crystal, system, functional, remark, result
amorphous form of Ga2O3, "O atom (bonded to 3 Ga; 3.34 Å from the defect) at interstitial H (charge +1; as a hydroxyl; nearest metals Ga at 2.4 Å, Ga at 2.4 Å, Ga at 2.7 Å, Ga at 2.7 Å and Ga at 2.7 Å)", HSE06 on r2SCAN geometries, such values missed their lab check; a learned potential made the glass, NQCC C_Q for ¹⁷O 4.70 MHz
interstitial H near the interface of amorphous SiO2 on amorphous InGaZnO4, "5.7 Å into the amorphous SiO2 from interface 1, bonded to 1 O at charge +1, bonded to 1 Si at charge -1, Fermi level at the VBM of amorphous InGaZnO4, against H2 molecules", HISS, one site in one model; includes a wider rearrangement of the stack; its depth differs with its charge; not checked against measurements, formation energy for a defect charge of -1 5.04 eV